{"compound": "Y3BiO", "space_group": "Pm-3m", "method": "r²SCAN", "volume [Å³ per atom]": 22.1}
{"compound": "Ga₂NiRhCa", "space_group": "I4̄m2, tetragonal", "method": "r2SCAN+rVV10", "volume [Å³ per atom]": 17.1}
{"compound": "Ga₃In₃As₂P₄", "space_group": "Pmm2, orthorhombic", "method": "PBEsol", "lowest optical phonon at the zone centre (negative if imaginary) [cm⁻¹]": 44.41, "mean lattice thermal conductivity at 300 K [W/(m K)]": 18.09, "mean lattice thermal conductivity at 300 K with a single isotope of each element [W/(m K)]": 18.28}
{"compound": "WSc₂N₄", "space_group": "Fddd, orthorhombic", "method": "evGW@r2SCAN", "theoretical smallest direct gap [eV]": 1.896}
{"compound": "CuTi₂B₂", "space_group": "Cmmm, orthorhombic", "method": "SOGGA", "volume [Å³ per atom]": 10.5}
{"compound": "HgCd₂S₂Te", "space_group": "P3m1, trigonal", "method": "HSE06", "volume [Å³ per atom]": 28.7}
{"compound": "Ga₄As₂BiP", "space_group": "I4̄, tetragonal", "system": "(110) biaxial strain, ε∥ = +1.6%, ε⊥ = 0", "method": "PET-OMat-S (machine-learned potential)", "remark": "without LO-TO splitting", "highest zone-center phonon frequency [cm⁻¹]": 295}
{"compound": "InAgIrZr", "space_group": "F4̄3m, cubic", "method": "TM", "formation energy [eV per atom]": -0.39}
{"compound": "Mg3Hg2ZnS6", "space_group": "P3m1", "method": "r2SCAN+SOC", "mean electron effective mass [electron masses]": 0.20}
{"compound": "Al₃InP₂As₂", "space_group": "R3m, rhombohedral", "method": "HSE06", "theoretical smallest direct gap [eV]": 2.507}
{"compound": "Pb2CdSeSTe", "space_group": "Cm", "method": "PBEsol", "remark": "doubtful: the gap is so narrow that the bands may be inverted", "mean electron effective mass [electron masses]": 0.21}
{"compound": "ZnTi₄", "space_group": "I4/mmm, tetragonal", "system": "-2.4% (100) biaxial strain", "method": "MACE-MPA-0 (machine-learned potential)", "volume [Å³ per atom]": 16.2}
{"compound": "AlSc₆N₇", "space_group": "I4/mmm, tetragonal", "method": "HSE06", "theoretical band gap [eV]": 0.97}
{"compound": "Pt2Ag2Zn", "space_group": "I4/mmm", "method": "r²SCAN", "lowest optical phonon at the zone centre (negative if imaginary) [cm⁻¹]": 63.66}
{"compound": "CeAu2Cd", "space_group": "Fm-3m", "method": "LDA", "theoretical band gap [eV]": 0.00}
{"compound": "ZnNa₂SiS₂Se₂", "space_group": "Fmm2, orthorhombic", "system": "-1.2% (010) biaxial strain", "method": "r²SCAN", "volume [Å³ per atom]": 23.8}